Calculations on Ge₃O₉Sc₂ (P6₃/mcm) with r²SCAN yield an optical dielectric constant of 3.53, a lowest optical phonon frequency at Γ of 42 cm⁻¹ and a wavenumber of the highest vibrational mode at the Brillouin zone center with TO–LO splitting of 985 cm⁻¹. Calculations on CuGa5Se8 (C2) with r²SCAN yield a theoretical density of 5.20 g/cc, a formation energy ΔE_cp relative to the most competing phases of 3 meV/atom and a crystal binding energy relative to isolated atoms of 3.40 eV atom⁻¹. With r²SCAN, we obtain for BTiW (Cmcm) a ΔH_f of -0.6 eV atom⁻¹. Calculations on a neutral Zn vacancy in AgZn2InS4 (I-42m) with r²SCAN yield a vacancy-induced Δμ_tot of 0.00 μB. With r²SCAN, we obtain for zirconium monogermanide (Fm3̄m) a theoretical density of 6.65 g/cc, a crystal binding energy relative to isolated atoms of 5.64 eV atom⁻¹ and a total DOS at the Fermi energy of 0.198 per eV per atom. With PBE0, we obtain for Ba16MnHf7O32 (P4/mmm) a theoretical density of 7.25 g/cc and a formation energy ΔE_cp relative to the most competing phases of 7 meV/atom. With r²SCAN, we obtain for GeOsSc (P6̄2m) a compression modulus of 179 GPa. With r²SCAN, we obtain for AuGa₃Nd (100) (I4mm) a surface energy γ of 1.0 J/m^2.